Formula, Space group, System, Theory, Remark, Energy of substitution [eV]
ScInN₂, R3m, "substitutional carbon on the nitrogen site (site 2 of 8), 1-in-24 replacement", HSE06, doubtful: it includes the strain energy of another functional's geometry, 4.35
Fe₅Al₈, I-43m, "substitutional tin on the aluminum site (11-fold site), 1-in-16 replacement", HSE06, doubtful: it includes the strain energy of another functional's geometry, 1.06